According to HSE06, monoclinic V2Au [C2/m] (-2.4% [001] uniaxial strain) has an electronic DOS in a window of about ±0.2 eV centered on the Fermi energy of 0.628 states/eV per atom, an E_strained − E_unstrained of 3.207 meV per atom and a uniaxial tensile stress (negative in compression) of -3.163 GPa.

At the PBEsol level, monoclinic Mg2La2Ag3AuGa2 [C2] shows an electronic DOS in a window of about ±0.2 eV centered on the Fermi energy of 0.618 states/eV per atom, a Voigt–Reuss–Hill shear modulus of 15.47 GPa, a modulus of elasticity (Hill average) of 43.18 GPa, a Poisson's ratio (Hill) of 0.396, a polycrystalline longitudinal sound velocity of 3.435 km/s and a transverse acoustic velocity vT in polycrystalline form of 1.428 km/s.

According to HSE06, orthorhombic WRuAl2 [Ama2] (remark: doubtful) has an electronic DOS in a window of about ±0.2 eV centered on the Fermi energy of 0.330 states/eV per atom.

According to PBEsol, orthorhombic Sc3GeSe2 [Immm] (uniaxial ε_[100] = +3%, ε⊥ = 0) has an electronic DOS in a window of about ±0.2 eV centered on the Fermi energy of 0.342 states/eV per atom, an E_strained − E_unstrained of 8.116 meV per atom and a uniaxial tensile stress (negative in compression) of 4.174 GPa.

According to WC, tetragonal Hf3PtCu2 [P4/mmm] has an electronic DOS in a window of about ±0.2 eV centered on the Fermi energy of 0.924 states/eV per atom.

At the HSE06 level, orthorhombic Ag3Bi [Pmmn] (in the unit cell of Ag3Sb) shows an electronic DOS in a window of about ±0.2 eV centered on the Fermi energy of 0.212 states/eV per atom.

According to r2SCAN+SOC, trigonal Co2Fe7 [P-31m] has an electronic DOS in a window of about ±0.2 eV centered on the Fermi energy of 1.547 states/eV per atom.

According to PBEsol, D022 TaPt3 [I4/mmm] has an electronic DOS in a window of about ±0.2 eV centered on the Fermi energy of 0.392 states/eV per atom, an avg. Fermi velocity vF of 5.279 10⁵ m/s, a Voigt–Reuss–Hill shear modulus of 125.6 GPa, a modulus of elasticity (Hill average) of 329.9 GPa, an elastic constant C11 of 405.8 GPa and an elastic constant C12 of 245.2 GPa.